formula  symmetry  case  method  result
Sc11Cu4Al9  Cmmm  -  DFT (r2SCAN)  formation energy -0.46 eV per atom
Y4Au3Ge  Pmm2  -  DFT (r2SCAN)  spin polarisation of the current, negative for the minority spin 0.00 %; lowest plasma frequency of any direction 1.18 eV; highest plasma frequency of any direction 4.15 eV; resistivity times mean free path 25.0 10⁻¹⁶ Ω m²; resistivity times mean free path, along the best axis 12.4 10⁻¹⁶ Ω m²; resistivity times mean free path, along the worst axis 118.6 10⁻¹⁶ Ω m²
Rb4Ni3F10  I4/mmm, #139  -  hybrid DFT (HSE06)  free path beyond which half of the heat is carried at 300 K by the Boltzmann equation in HSE06 17.9 nm; share of the heat-carrying phonons' scattering that is by four-phonon collisions at 300 K by the Boltzmann equation in HSE06 10.1 %
GeAs2S6  R3, #146  (0001) facet  r²SCAN+rVV10  surface energy 0.15 J/m²